r²SCAN molecular dynamics run on monoclinic HfO2(-111), initially bare, with O replaced by 2 F at 0.8 per nm², recoil ejection of HfF2 from the surface, outward-normal kick to the whole HfF2 group incl. shared ligands, 5 Hf-O and 3 F-Hf bonds to the surface, Hf 1.23 Å below the highest atom, 1.31 nm² cell, 0 K, one trajectory, 21.24 eV recoil, departing fragment = kicked atoms plus ligands that stayed on them, minus any that broke away finished: decelerating force on the departing fragment at 13.52 fs = 8.03 eV/Å, decelerating force on the departing fragment at 26.99 fs = 7.79 eV/Å, decelerating force on the departing fragment at 41.92 fs = 5.73 eV/Å, decelerating force on the departing fragment at 57.28 fs = 3.61 eV/Å, decelerating force on the departing fragment at 76 fs = 5.83 eV/Å, decelerating force on the departing fragment at 100.72 fs = 2.31 eV/Å
PBEsol run on (101) surface of α-cristobalite SiO2 with 4.9 Q³ silanols/nm², band of the antisymmetric C-H stretch of CH3 bonded to Si (6 modes per cell) at the reacting site before the step O-SiMe3* + MoO2Cl2 → O-MoO2Cl* + SiMe3Cl (earlier: SiMe3(NMe2) binds at O-H and loses NMe2 as HNMe2), 1.6 nm² supercell (remark: such values missed their lab check in r2SCAN+rVV10) finished: intensity-weighted harmonic frequency ΣI_iω_i/ΣI_i = 3036 1/cm
harmonic transition-state theory on r²SCAN+rVV10//rev-vdW-DF2 run on dissociation of adsorbed CH3OH into adsorbed CH2OH and H on PF3-precovered Ru(0001) (2.9 PF3 per nm²), 1.02 nm² surface supercell (remark: the same calculation in rev-vdW-DF2 missed its lab check on clean surfaces' barriers; any barrier to entering the layer is left out) finished: log10 of the probability of reaction per impinging gas molecule at 300 °C, provided the layer does not block it = -0.3
DD-r²SCAN run on C [Fd-3m], B on C's site next to a vacancy of C, net spin 0 μB at charge +1 and 1 μB at charge 0 finished: trap level Et − Ev (0/+) = 0.80 eV, trap depth Ec − Et (0/+) = 4.79 eV
harmonic transition-state theory on r²SCAN+rVV10//rev-vdW-DF2 run on fluorine-assisted activation H2* + F* → HF* + H* on Ir(211) precovered with 14.6 F per nm², 1.09 nm² surface supercell (remark: the same calculation in rev-vdW-DF2 missed its lab check on clean surfaces' barriers; the layer rearranges into a higher form than its reference, and a lower one may exist; the layer has a lower arrangement that the search missed; a lower minimum lies just before the saddle) finished: log₁₀(k1/s⁻¹), forward step, per site with θ = 1 for each adsorbed reactant, T = 200 °C = 12.5, log₁₀(k1/s⁻¹), forward step, per site with θ = 1 for each adsorbed reactant, T = 300 °C = 11.9, log₁₀(k1/s⁻¹), forward step, per site with θ = 1 for each adsorbed reactant, T = 400 °C = 11.5
DD-PBE0 on HSE06 geometries run on monoclinic ZrO2, v_O-Nb_Zr complex, charge +2, spin 1/2, on the O site with 3 Zr at a mean 2.09 Å, about C1 symmetry, nucleus: O with 1 Nb at 2.12 Å and 3 Zr at 2.16 to 2.30 Å, 2.12 Å from the atom with the most spin finished: a_iso(¹⁷O) = -10.1 MHz, anisotropic ¹⁷O hyperfine coupling constant b (A∥ = a + 2b) = -4.24 MHz, CQ(¹⁷O) = -0.59 MHz, N↑ − N↓ in the atom's Voronoi cell = 0.028 electrons
r²SCAN+rVV10 run on pristine copper (100) substrate, Co atom (in C6H5CoO; bonded to 6 C, and to 4 Cu of the surface) of the adsorbed product of the step CoCp(CO)2 → Co(C5H5)(CO)* + CO*, adsorbed at a surface density of 0.99 × 10¹⁴ per cm² (remark: the product may have lower forms) finished: shortest Co–C bond length = 1.72 Å, longest Co–C bond = 2.11 Å, d_min(Co_ads–Cu_surf) = 2.48 Å, longest adsorbate–surface Co–Cu bond = 2.57 Å, z coordinate relative to the highest non-hydrogen atom of the slab without adsorbate = 1.9 Å
r²SCAN on HSE06 geometries run on AlN, Cr_Al, charge -1, spin 2, about C3v symmetry, nucleus: Al with 4 N at 1.85 to 1.91 Å, 3.08 Å from the atom with the most spin, mean of 3 alike finished: ²⁷Al CQ = -1.89 MHz, N↑ − N↓ in the atom's Voronoi cell = 0.004 electrons
HSE06 on r²SCAN+rVV10 geometries run on tetragonal (P42/nmc) HfO2 with Y on 12.5% of the cation sites, Ti on 6.25% of the cation sites and compensating vacancies on 3.12% of the O sites, stress-free, one quasi-random Hf26Y4Ti2O62 cell (remark: not checked against measurements; the tetragonal cell is distorted, and is tetragonal only on average) finished: theoretical bandgap (counting any defect levels) = 4.94 eV
r²SCAN+rVV10 run on PH3 on (2×2)-reconstructed GaAs(100) with one H per surface As dimer, molecularly adsorbed at 0.78 per nm² (remark: not checked against measurements) finished: adsorption energy, defined as E(adsorbate/surface) − E(surface) − E(free adsorbate) = -0.30 eV
RPBE//r²SCAN+rVV10 run on (0001)-oriented β-Si3N4 capped with F and NH at respective areal densities of 6.0 and 6.0 per nm², etch step (*N)2SiF2 + CHF3(g) → (*N)SiF3 + *N(CHF2) (CHF3 breaking the Si-N back bond; once the site has reacted with 1 HF; the site also has a dative bond to *NH2), 1.50 nm² supercell (remark: r2SCAN+rVV10 missed its lab check on barriers) finished: E_act (adsorbed reactants → TS) = 3.08 eV, relative TS energy (separated reactants = 0) = 3.20 eV, reverse activation energy = 1.57 eV, ΔE‡_overall (maximum of Ej − Ei with state j after state i) = 3.20 eV
PBEsol with a finer k-mesh on r²SCAN+rVV10 geometries run on a shorted capacitor of tetragonal (P4mm) PbZr0.5Ti0.5O3 (001) between TiN(001) electrodes, 17 cation planes thick, ending in (Zr,Ti)O2, ordered alloy, rock-salt TiN strained to fit the film, abrupt single-domain model (remark: the same calculation in r2SCAN+rVV10 missed its lab check; the electrode is strained by up to 5.5%; carriers spilled into the film in r2SCAN+rVV10, so barriers and fields reflect a pinned band edge, not the interface; includes any change in the interface's bonding) finished: ferroelectric modulation of the electron barrier height (polarisation away from minus towards the electrode) = 0.51 eV